First-principles data

compound & symmetry & method & remark & incompressibility [GPa] \\
\hline
monoclinic Cd$_{2}$Hg$_{2}$ZnTe$_{5}$ & Cm & PET-MAD-S 1.6 (machine-learned potential) & - & 40 \\
Rb2TlInTe2 & Pm & PBEsol & - & 15 \\
orthorhombic ScZnAu$_{4}$ & Cmmm & PBEsol & - & 139 \\
tetragonal NbRhIr$_{2}$ & P4/mmm & PBEsol & - & 327 \\
rhombohedral Sn$_{3}$S$_{2}$SeTe$_{3}$ & R3 & rev-vdW-DF2 & doubtful: it relaxed to a cell whose proportions differ from the given one's by over 8% & 36 \\
rhombohedral InAlO$_{3}$ & R3m & PBEsol+D3(BJ) & - & 194 \\
tetragonal NiPt$_{4}$Al$_{5}$ & P4/mmm & PET-OMat-S (machine-learned potential) & - & 175 \\
rhombohedral RbAuF$_{6}$ & R-3m & CAM-B3LYP & - & 16 \\
tetragonal TiNiSi$_{2}$ & P4/nmm & r²SCAN & - & 141 \\
tetragonal SrPdP & I4$_{1}$md & HSE12 & - & 82 \\
trigonal Pb$_{2}$NH & P-3m1 & PET-MAD-S 1.6 (machine-learned potential) & - & 48 \\
tetragonal LaAgGa$_{6}$ & P4/mmm & PET-OMAD-S (machine-learned potential) & - & 68 \\
rhombohedral CaPd$_{2}$Sn & R-3m & PET-OMat-S (machine-learned potential) & - & 56 \\
tetragonal TiRu$_{5}$Si$_{4}$ & P4/mmm & PBEsol & - & 266 \\
tetragonal TaAg$_{2}$In & P4mm & PET-OMAD-S (machine-learned potential) & - & 121 \\
monoclinic PbSi$_{5}$ & C2/m & MACE-MPA-0 (machine-learned potential) & - & 69 \\
rhombohedral PdNi$_{2}$Sn$_{4}$ & R-3m & PBEsol & - & 113 \\
orthorhombic Ga$_{2}$Al$_{2}$B$_{3}$P$_{7}$ & Imm2 & SevenNet-0 (machine-learned potential) & - & 97 \\
tetragonal GdCuMnGe$_{2}$ & I-4m2 & PBEsol & - & 106 \\
hexagonal Y$_{2}$LaSi$_{6}$ & P6/mmm & PBEsol & - & 90 \\
orthorhombic Pt$_{4}$CuAgGa$_{2}$ & Cmmm & HSE06 & - & 197 \\
In5Al2As5Bi2 & R3m & PET-MAD-S 1.6 (machine-learned potential) & - & 52 \\
AgYAl & P63/mmc & PBEsol & - & 80 \\
orthorhombic ordered Ta$_{2}$W$_{0.5}$Mo$_{0.5}$ & Amm2 & PET-OMat-S (machine-learned potential) & - & 211 \\
hexagonal SrZn$_{4}$Pd & P-6m2 & PBEsol & - & 77 \\
La2Sc4InGa5 & I4/mmm & PET-OMat-S (machine-learned potential) & - & 65 \\
orthorhombic SrLuAuS$_{3}$ & Cmcm & MACE-MPA-0 (machine-learned potential) & - & 55 \\
Ba2ZnAgN & P4/mmm & HSE06 & - & 41 \\
cubic NbTa$_{2}$Mo & Fm-3m & PET-MAD-S 1.6 (machine-learned potential) & - & 146 \\
B2 MgLa & Pm-3m & PBEsol & - & 37 \\
tetragonal Cu$_{2}$HgSiSe$_{4}$ & I-42m & PBEsol & - & 69 \\
orthorhombic Co$_{4}$Al$_{2}$InGe & Pmmm & PET-OMat-S (machine-learned potential) & - & 155 \\